Simulation summary

Q: What does PBEsol on HSE06 bands with spin–orbit coupling give for C2GeSi (P-6m2) (under uniaxial strain of +0.5% in the [11-20] direction)?
A: The isotropically averaged electron mobility μe at 300 K is 182.2 cm²/(V s), the electron mobility μe in the loading direction at T = 300 K is 243.8 cm²/(V s), the mean electron mobility transverse to the applied stress at 300 K is 151.4 cm²/(V s), the 300 K hole mobility μp, avg. over crystal directions is 65.13 cm²/(V s), the hole mobility parallel to the applied stress at 300 K is 91.92 cm²/(V s) and the μp (⊥ stress, avg., 300 K) is 51.73 cm²/(V s).

Q: What does HSE give for Ca2MgAsSb (Cmc21)?
A: The calculated bandgap energy is 1.67 eV.

Task: estimate the PBEsol+D3(BJ)-ATM result for AlAsHNa (P63mc).
Answer: ε(0) 10.5

Q: What does r²SCAN give for TiSiC2 (P-4m2) (-2% uniaxial strain along [001])?
A: The lowest zone-center optical phonon frequency (negative if imaginary) is 156.3 1/cm.

Q: What does r²SCAN give for Hf2Ni2Sn (Cmmm)?
A: The lowest zone-center optical phonon frequency (negative if imaginary) is 86.65 1/cm.

Task: estimate the LDA result for AgCsPo (P4/nmm) (under biaxial strain of +3% in the (001) plane, other dimensions fixed).
Answer: calculated lowest direct bandgap 0.293 eV

Q: What does HSEsol give for La3ZnN3 (P4/mmm)?
A: The calculated bandgap energy is 0.00 eV.

Task: estimate the HSE result for CoF6Pb (R-3).
Answer: highest spin magnetic moment among all atomic sites 3.238 μ_B

Q: What does N12 give for AgCsMgSe2 (Cmme)?
A: The formation energy is -0.83 eV per atom.

Task: estimate the HISS result for Ge4SSe3Te4 (Cm).
Answer: calculated bandgap energy 0.00 eV

Q: What does PET-MAD-S 1.6 (machine-learned potential) give for Cd2GeP4Si (I-4)?
A: The formation energy is -0.23 eV per atom.

Task: estimate the r²SCAN result for BaMgCu2Si2 (P-3m1).
Answer: intrinsic resistivity at 300 K 26.1 uOhm cm

Task: estimate the optB88-vdW result for Sc3Y (P63/mmc).
Answer: electronic DOS in a window of about ±0.2 eV centered on the Fermi energy 1.998 states/eV per atom

Q: What does rVV10 give for chromium ditelluride (P63/mmc) (remark: not the ground state; doubtful; without LO-TO splitting)?
A: The highest-frequency Γ mode without LO–TO splitting is 316 1/cm.

Q: What does MS2 give for GeLi2PbSeTe3 (Cm) (remark: doubtful)?
A: The directionally averaged hole effective mass (harmonic mean) is 0.551 m_0.

Q: What does r²SCAN give for Ga5P4Sb (Imm2)?
A: The formation energy is -0.43 eV per atom.

Q: What does HSE give for Au2CdSe3SiTe (Cm)?
A: The formation energy is -0.28 eV per atom.

Q: What does r²SCAN give for AcNa2Te4Y (P2/m)?
A: The volume is 34.5 Å3/atom.

Q: What does rev-vdW-DF2 give for Al2O6SnZn (P-3m1)?
A: The formation energy is -2.30 eV per atom.

Q: What does GGA-PBEsol give for LiP3Si2 (Imm2) (+1.5% shear, axes [001] and [100])?
A: The lowest zone-center optical phonon frequency (negative if imaginary) is 77.40 1/cm.

Q: What does PET-MAD-S 1.6 (machine-learned potential) give for RaPdF6 (R-3m)?
A: The elastic modulus C44 is 13.21 GPa, the Poisson's ratio (Hill) is 0.340, the longitudinal wave velocity of the polycrystalline aggregate is 3.652 km/s, the vt (polycrystal) is 1.797 km/s and the Debye temperature ΘD from the average sound velocity is 244.3 K.

Q: What does MS0 give for C3Hf4N (P4/mmm)?
A: The formation energy is -1.21 eV per atom.

Task: estimate the r²SCAN result for CdHgMn2Te4 (P3m1) (remark: not the ground state).
Answer: volume 33.8 Å3/atom

Q: What does PBEsol+DMFT give for As2BaPd (Cmcm)?
A: The largest lasting magnetic moment of any d shell in the paramagnetic regime is 0.000 μ_B, the maximum equal-time d-shell moment is 0.751 μ_B and the ratio of the quasiparticle effective mass to the band mass is 1.012.

Q: What does r²SCAN give for AsBa2Cs2Sb (P4mm) (at 2 GPa)?
A: The unit-cell parameter a is 5.581 Å, the c is 8.479 Å, the calculated density is 4.634 g/cm^3, the mean NN distance is 3.362 Å, the minimum distance from Cs to its nearest neighbors is 3.519 Å and the maximum distance from Cs to its first-shell neighbors is 3.554 Å.

Q: What does HSE give for MnPrSi (P4/nmm) (in the PrRhSi lattice)?
A: The calculated bandgap energy is 0.00 eV.

Task: estimate the r2SCAN+D3(BJ) result for AsPS8Sc2 (P1).
Answer: mean separation ⟨d⟩ between arsenic and its 4 closest neighbors 2.165 Å

Task: estimate the HSE result for GePb2Sn (P3m1) (biaxially strained by -1.6% in the (0001) plane).
Answer: volume 34.2 Å3/atom

Q: What does TM give for As2Bi3La6Sb (C2/m) (remark: doubtful: it includes the strain energy of another functional's geometry)?
A: The formation energy is -1.27 eV per atom.

Q: What does WC give for BaIO6Tl (P312)?
A: The calculated lowest direct bandgap is 1.788 eV.

Task: estimate the GGA-PBEsol result for LuCoH6 (R-3m) (on the lattice of LaCoH6).
Answer: calculated bandgap energy 1.37 eV

Task: estimate the PET-MAD-S 1.6+D3(BJ) (machine-learned potential) result for Br3ClH2Sc2 (P3m1).
Answer: compression modulus 36 GPa